Formula	System	Theory	new Mg-H bond length in the product [angstrom]
SiO2(101) (α-cristobalite, 4.9 single silanols/nm²)	reaction O-Mg(C5H5)* + H2 → O-MgH* + CpH (co-reactant's ligand exchange; following O-H* + MgCp2 → O-Mg(C5H5)* + CpH; the grafted Mg is bonded to one O and one OH of the surface), 1.63 nm² cell	r2SCAN+rVV10	1.74